First-principles data

- Ba3Sc4O9 (R-3): GGA-PBEsol formation energy per atom -3.4 eV atom⁻¹